Computed values

[r²SCAN] Co-for-Si substitution at the (101) twin boundary of C54-TiSi2, solute loading 1.24 atoms nm⁻², a the shortest axis, c the longest (remark: not checked against measurements): segregation energy from the same sort of site in bulk TiSi2 (negative if bound) (most stable site) = -1.03 eV